a-In2O3, In atom (bonded to 6 O; 3.73 Å from the defect) at an O vacancy holding two H (charge 0; as two H on metals; the missing O was bonded to 3 In; nearest metals In at 2.2 Å, In at 2.3 Å, In at 2.4 Å, In at 3.2 Å and In at 3.2 Å) / HSE06 on r2SCAN geometries (remark: such values missed their lab check, which had only other elements; a learned potential made the glass) / ¹¹⁵In NMR quadrupolar coupling parameter C_Q -110 MHz
amorphous In-Ga-Zn oxide (In:Ga:Zn = 5:1:3), In atom (neighbours O at 2.04, 2.11, 2.22 and 2.23 Å; H at 1.84 Å; nearest metal In at 3.14 Å; 1.84 Å from the defect) at an O vacancy with one H 2.5 Å away (charge -1; as H on metal; the missing O was bonded to 2 In, 1 Ga and 1 Zn; the metals nearest to the vacant site are In at 1.8 Å, In at 1.9 Å, In at 2.7 Å, In at 3.3 Å and Ga at 3.6 Å) / HSE06 on r2SCAN geometries (remark: such values missed their lab check, which had only other elements; a learned potential made the glass; it may ionize in a larger cell; metals trap two of the electrons, and in HSE06 such forms are almost never as stable as charge +1) / ¹¹⁵In NMR quadrupolar coupling parameter C_Q 285 MHz / electric field gradient asymmetry parameter 0.63
amorphous indium-zinc oxide (1:1 In:Zn), In atom (bonded to 6 O; 2.87 Å from the defect) at interstitial H (charge -1; as a hydroxyl; nearest metals In at 2.6 Å, Zn at 2.6 Å, In at 2.6 Å, In at 2.9 Å and Zn at 2.9 Å) / LAK on r2SCAN geometries (remark: such values missed their lab check, which had only other elements; a learned potential made the glass; metals trap two of the electrons, and in HSE06 such forms are almost never as stable as charge +1; includes a lasting rearrangement of the glass) / ¹¹⁵In NMR quadrupolar coupling parameter C_Q -205 MHz
amorphous In-Zn oxide (In:Zn = 2:1), In atom (bonded to 5 O; to 6 O without the defect; 2.51 Å from the defect) at an O vacancy holding one H (charge +1; as H on metal; the missing O was bonded to 4 In and 1 Zn; nearest metals Zn at 2.1 Å, In at 2.3 Å, In at 2.3 Å, In at 2.5 Å and In at 2.7 Å) / DFT (r2SCAN) (remark: such values missed their lab check, which had only other elements; a learned potential made the glass) / ¹¹⁵In NMR quadrupolar coupling parameter C_Q -285 MHz / electric field gradient asymmetry parameter 0.51